Calculated properties

* CsRbSc2O4(010) slab (space group Pc, no. 7): r²SCAN+rVV10 surface energy per unit area 0.81 J/m²
* W24Mo3TcGeAs (space group P4mm): DFT-r2SCAN calculated density 17.33 g cm⁻³, cohesive energy of the solid 7.38 eV atom⁻¹, electronic density of states at the Fermi level N(EF) 0.399 per eV per atom
* Co3Ge (space group P-6m2, no. 187): DFT-PBEsol compression modulus 192 GPa
* BaNbF7 (space group Pa-3, no. 205): DFT-PBEsol calculated density 5.00 g cm⁻³, signed distance to the hull of all other phases (positive above) -95 meV atom⁻¹
* ordered SiSe0.5S1.5 (space group P21/c, no. 14): DFT-r2SCAN formation enthalpy -0.70 eV atom⁻¹
* SnO(SeO4) (space group C2/c), (110) surface: HSE06, as a correction to r²SCAN+rVV10 HSE06-calculated ionization energy (IE) 10.38 eV, electron affinity χ of the lowest-energy surface calculated with HSE06 6.56 eV
* Sr3Te2Br2 (space group R-3m, no. 166): r²SCAN+rVV10 compression modulus 27 GPa
* Al3TaW3N8 (space group P63/mmc, no. 194): DFT-r2SCAN high-frequency dielectric constant ε∞ (r2SCAN) 11.25